Computed values

At the r²SCAN+rVV10 level, a B1-MgO/B1-BeO (111) superlattice (5 and 1 cation planes in turn, stress-free, space group C2/m, pseudocubic axes a ≤ b ≤ c) (remark: not checked against measurements) shows an a-axis lattice constant of 3.912 Å, a b-axis lattice constant of 4.256 Å, a unit-cell edge length c of 4.294 Å, a formula unit volume Vfu of 17.84 Å^3 and a largest departure of a unit-cell angle from 90° of 2.3 deg.
At the r²SCAN + T-matrix and Boltzmann transport level, the point defect Ge_{P} in zinc-blende aluminum monophosphide (charge -1, no free-carrier scattering, 1e20 defects/cm³) (remark: this method missed its lab check on dopants that give free carriers; the defect's scattering is probably a little low) shows a lattice thermal conductivity at 300 K with defect scattering from force-constant changes only of 88.1 W/(m K).
According to LAK on r²SCAN geometries, an O atom (bonded to 1 In and 2 Ga; 2.80 Å from the defect) at an O vacancy holding one H (charge +1; as H on metal; the missing O was bonded to 2 In and 2 Ga; nearest metals Ga at 1.8 Å, Ga at 2.2 Å, In at 2.3 Å, In at 2.7 Å and Ga at 3.5 Å) in a-In-Ga-O (cation ratio In:Ga = 1:2) (remark: such values missed their lab check; a learned potential made the glass; includes a lasting rearrangement of the glass) has an oxygen-17 quadrupolar coupling C_Q of 4.85 MHz.
At the RPBE ΔSCF on r²SCAN+rVV10 geometries level, an N atom (in C2H6N; bonded to 2 C, and to 2 W of the surface) of the adsorbed product of the step SiMe3(NMe2) → SiMe3* + NMe2* on clean W(110) (coverage 0.88 per nm²) (remark: its lab check passed, but had no case like this; the product may have lower forms) shows a N 1s core-electron binding energy (CEBE) from EF on a scale anchored to one measured line of 398.68 eV.
At the RPBE//rev-vdW-DF2 level, O-adatom-covered HfSi(210) (Si-terminated, axes b < c < a) (1.07 nm² cell) (remark: not checked against measurements) shows an E_f per adsorbate at 0.9 nm⁻² (average, referenced to O2(g)) of -3.65 eV, an E_f per adsorbate at 3.7 nm⁻² (average, referenced to O2(g)) of -3.59 eV, an E_f per adsorbate at 5.6 nm⁻² (average, referenced to O2(g)) of -3.56 eV, an E_f per adsorbate at 7.5 nm⁻² (average, referenced to O2(g)) of -3.56 eV, an E_f per adsorbate at 9.4 nm⁻² (average, referenced to O2(g)) of -3.54 eV and an E_f per adsorbate at 11.2 nm⁻² (average, referenced to O2(g)) of -3.50 eV.
According to PBEsol at r²SCAN's lattice, the (Li_{Zn} + Si_{Ga}) complex in indium gallium zinc oxide [P2/m] (Ga and Zn ordered in rows, charge 0, C1 symmetry) has a ⟨d(Si–O)⟩ over 4 O neighbors of the defect Si of 1.680 Å.
According to r2SCAN meta-GGA, Y on Si's site in diamond cubic Si [Fd-3m] (charge -1, Y relaxed off the site) (remark: rough, as an atom is too loosely held to be harmonic) has a minimum principal value of the onsite force-constant tensor Φii of the yttrium atom of 4.7 eV/Å², an intermediate principal on-site spring constant k_mid of yttrium of 4.7 eV/Å² and an on-site force constant of Y along the stiffest direction of 11.5 eV/Å².
According to ωB97M-V//ωB97X-D3(BJ), the unimolecular decomposition of TaCl2(g) to TaCl(g) and Cl(g) (remark: not checked against measurements; includes a large, rough spin-orbit shift; a ground state's spin is unsure) has a BDE(0 K) of 4.92 eV.
At the RPA@PBEsol//r²SCAN+rVV10 level, HNMe2 adsorbed on amorphous HfO2 with 6.7 OH per nm² (coverage 0.84 per nm², intact) (remark: not checked against measurements; one small patch, and a learned potential made the glass) shows an adsorption energy E_ads (negative = exothermic) of -1.20 eV.
At the harmonic transition-state theory on rev-vdW-DF2 level, the reaction CCO* → C2* + O* on Ru(10-15) (remark: this method missed its lab check on barriers) shows a log10 kf(200 °C) in s⁻¹ of 1.3, a log10 kf(300 °C) in s⁻¹ of 3.4, a log10 kf(400 °C) in s⁻¹ of 4.9 and a log10 of the site-normalized backward rate constant in s⁻¹ at unit coverages, 300 °C of -5.3.
According to PW6B95-D3(BJ)//ωB97X-D3(BJ), the product complex of the gas-phase protolysis MoH2Cp2 + N2H4 → MoH2(NH2NH)Cp + CpH (singlet) (remark: not checked against measurements) has a H − H(separated reactants) at 298 K of 99.5 kJ/mol.
At the r2SCAN meta-GGA level, Ni grain-boundary diffusion in fcc Cu along the Σ5 (210)[001] symmetric tilt boundary (remark: this method missed its lab check) shows a Ni–V pair migration energy along [1-20] (Cu sites) of 0.52 eV, a migration energy of the Ni interstitial or interstitialcy along [001] of 0.68 eV and a migration energy of the Ni interstitial or interstitialcy along [1-20] of 0.97 eV.
According to ωB97X-D3(BJ), the gas-phase insertion pathway from CuI + SiH2 to Cu(SiH2I) has a Cu–I distance in the product (broken bond) of 3.80 Å, a residual Cu···I Mayer bond order in the product after cleavage of that bond of 0.04, a new Cu–Si bond length in the product of 2.24 Å, a MBO(Cu–Si) for the new bond in the product of 1.06, a new Si–I bond length in the product of 2.46 Å and a MBO(Si–I) for the new bond in the product of 1.07.
According to DFT (PBEsol), rutile-type TiO2 with 2 substitutional Al on the Ti sublattice and 1 vacancy on the O sublattice per 8-formula-unit cell (lowest arrangement found, (100) film at +1% biaxial strain, space group P1) (remark: not checked against measurements) has a strain energy E_strain relative to the zero-stress cell of 5.3 meV per formula unit and an avg. in-plane stress (tensile +, compressive −) of 2.8 GPa.
At the LAK ΔSCF on r²SCAN geometries level, an O atom (bonded to 3 Al at 1.75 to 1.88 Å; 3.6 Å into the amorphous Al2O3 from the electrode's outer plane) in a stack of TiN(001)/a-Al2O3/TiN(001) MIM structure with 5.2 added oxygen atoms per nm² (remark: atoms' shifts narrowly missed their lab check; one small model of the interface; the stack has a lower, rebuilt form; the shift's zero is unsure by a few tenths of an eV) shows an O 1s core-level shift with respect to the mean binding energy in a-Al2O3 3–5.5 Å from the metal of -0.77 eV.
At the one-shot HSE06 on r²SCAN+rVV10 orbitals and geometries level, a free-standing (110) film of 8 cation layers cut from polar orthorhombic (Pca21) ZrO2 (polar axis c, at +3% biaxial strain, bare) (remark: not checked against measurements; the k-mesh can miss a band edge) shows an electron affinity E_vac − EC (bulk EC, avg. of both faces) of 1.33 eV.
At the CCSD(T)//ωB97X-D3(BJ) level, Si(OH)⁻ formation by electron attachment to gas-phase SiH(OH) with loss of a neutral hydrogen atom (remark: not checked against measurements) shows a thermodynamic energy threshold E_thr at 0 K of 2.74 eV.
At the LAK on r²SCAN geometries level, an O atom (bonded to 1 Ga and 2 Zn; 3.05 Å from the defect) at an O vacancy holding two H (charge 0; as two H on metals; the missing O was bonded to 2 In and 2 Zn; nearest metals Zn at 1.8 Å, In at 2.2 Å, In at 2.4 Å, Zn at 3.0 Å and Ga at 3.4 Å) in non-crystalline In–Ga–Zn oxide with [In]:[Ga]:[Zn] = 1:1:2 (remark: such values missed their lab check; a learned potential made the glass) shows an oxygen-17 quadrupolar coupling C_Q of 3.33 MHz.
According to r²SCAN-D4//ωB97X-D3(BJ), the gas-phase ligand exchange Rh(acac)(cod) + Si2H6 → RhH(cod) + CH3C(O)CHC(CH3)OSiH2SiH3 (acac: acetylacetonate, cod: 1,5-cyclooctadiene) (remark: not checked against measurements) has a ΔH of reaction at 298 K of 160.3 kJ/mol.
At the transition-state theory on PBE0-D3(BJ) level, the gas-phase reaction Ir(hfac)(C2H4)2 + H2 → IrH(C2H4)2 + Hhfac (hfac: hexafluoroacetylacetonato) (remark: not checked against measurements; the saddle lies below the separated products; oxidative addition wasn't searched) shows a base-10 logarithm of the per-molecule reaction rate in s⁻¹ at 200 °C and p(co-reactant) = 100 Pa of -5.5, a base-10 logarithm of the per-molecule reaction rate in s⁻¹ at 300 °C and p(co-reactant) = 100 Pa of -3.7 and a base-10 logarithm of the per-molecule reaction rate in s⁻¹ at 400 °C and p(co-reactant) = 100 Pa of -2.5.
At the r²SCAN+rVV10//rev-vdW-DF2 level, cyclo[CH(SiI)CHCHCHCH] adsorbed on Sc/Si-terminated ScSi(010) (axes c < a < b) (remark: the same calculation in rev-vdW-DF2 missed its lab check; some starts fell apart, so it may be short-lived) shows a formation energy with HI(g), SiH4(g), CH4(g) and H2(g) as reference species of 4.48 eV.
According to r²SCAN+rVV10//rev-vdW-DF2, cyclo-CH2CHCHCHCHCH adsorbed on Rh(211) (remark: the same calculation in rev-vdW-DF2 missed its lab check; the slab's lower magnetic state isn't used) has a ΔE_form (ref. CH4(g) and H2(g)) of 4.35 eV.
At the r²SCAN-D4//ωB97X-D3(BJ) level, gaseous NbFCl (name: chlorofluoroniobium) (remark: the doublet is spin-contaminated, so the true gap may differ much) shows an electronic energy difference E(doublet) − E(quartet) of 0.51 eV.
At the detailed balance with unit sticking on optB88-vdW//rev-vdW-DF2 level, NbBr5/NbSi2(10-12) (Si-terminated) (remark: the same calculation in rev-vdW-DF2 missed its lab check on binding energies; some starts fell apart, so it may be short-lived) shows a base-10 logarithm of the desorption rate constant in s⁻¹ at 200 °C of -10.2, a base-10 logarithm of the desorption rate constant in s⁻¹ at 300 °C of -5.3 and a base-10 logarithm of the desorption rate constant in s⁻¹ at 400 °C of -1.9.
According to rev-vdW-DF2//r²SCAN+rVV10, the reaction Si-H* + Zr(NMe2)4 → Si-Zr(NMe2)3* + HNMe2 (ligand exchange on a hydrogen-ended surface) on H:Si0.5Ge0.5(100)-2×1 (two H per dimer, one on each atom) (1.22 nm² cell) (remark: not checked against measurements; one random arrangement of the alloy) has an adsorption energy before reaction (negative if bound) of -0.62 eV, a reaction energy ΔE, separated reactants → separated products of -0.24 eV, a reaction energy from separated reactants to adsorbed products, before desorption of -0.52 eV and a product desorption energy of 0.28 eV.
According to r2SCAN meta-GGA, Al at the coincidence interface of Cu(111) with Si-terminated 3C-SiC(111) (one solute atom per 0.72 nm², matched at 13:9 surface cells, rotated by 13.9°, SiC strained by -1.4% and -1.4%) (remark: this method missed its lab check; an idealized interface, with no sites tried inside the SiC; the conductor would break within itself first; includes a transfer of charge that parted faces wouldn't have) has a Rice-Wang change in work of separation per solute atom, solute on the SiC fracture surface (negative if embrittling) of -0.50 eV and a solute effect on work of separation, ΔW_sep per unit area, solute on the SiC cleavage surface of -0.11 J/m².
According to r2SCAN meta-GGA, N on O's site next to a vacancy of O in Si2N2O [Cmc21] (charge +1, Cs symmetry, local vibrational mode: the 2nd highest of 2, in a phonon gap) (remark: its lab check passed, but had no case like this; the structure may be metastable in r2SCAN; may lie within the host's longitudinal optical band) has a wave number within the harmonic approximation of 797 cm-1 and a harmonic vibrational frequency with the defect's ¹⁴N replaced by ¹⁵N of 794 cm-1.
At the r2SCAN meta-GGA level, polar orthorhombic ZrO2 (space group 29) with cation-site Ba at 3.12% and compensating O vacancies on 1.56% of the O sublattice ((111) film at 0% biaxial strain, one quasi-random Zr31BaO63 cell, uniform polarization reversal with the polar and spacer layers swapping roles) (remark: not checked against measurements) shows a barrier height for polarization switching of 50.9 meV per formula unit, an energy of the switched state relative to the initial state, with the dopant sites unchanged of 27.3 meV per formula unit and a half the switched polarization along c of 46.6 μC cm⁻².
At the ωB97M-V/SMD//B3LYP-D4 with no outer waters level, the aqueous equilibrium [GeCl4] + Cl⁻ + H2O ⇌ [GeCl5(H2O)]⁻ (remark: this method missed its lab check; the method's mean absolute error on like measurements is 8.1 log units) shows a log K for binding at 25 °C of 0.6 and a standard-state reaction Gibbs free energy (25 °C) of -3.5 kJ/mol.
According to PBE0-D3(BJ)//ωB97X-D3(BJ), gaseous WOCl4(OH2) (name: aquatetrachlorooxotungsten) (remark: not checked against measurements) has a vertical ionization energy of 10.48 eV, a first adiabatic ionization energy of 9.82 eV, an EA_v of 3.07 eV, an adiabatic electron affinity of 3.38 eV and a vertical detachment energy of the anion of 3.67 eV.
At the r²SCAN + a Boltzmann size-effect model level, half-Heusler MgPtSb [F-43m] ((111) top surface, current along [10-1], single crystal with fully diffuse surfaces) (remark: not checked against measurements; its bulk resistivity comes from a calculation that missed its lab check) shows a thin-film resistivity at 295 K and 5 nm thickness of 24.2 micro-ohm cm, a thin-film resistivity at 295 K and 10 nm thickness of 17.7 micro-ohm cm and a thin-film resistivity at 295 K and 20 nm thickness of 14.4 micro-ohm cm.
At the r²SCAN+rVV10 level, MeCpH adsorbed on α-cristobalite SiO2(101) with 4.9 single silanols per nm² (coverage 0.61 per nm², intact) (remark: this method missed its lab check) shows an adsorption energy E_ads (negative = exothermic) of -0.66 eV.